Calculated properties

RPBE//rev-vdW-DF2 run on CHCHCHCHCH* + O* → CHCHCCHCH* + OH* step on the (100) surface of Rh finished: activation energy relative to the separately adsorbed reactants = 1.31 eV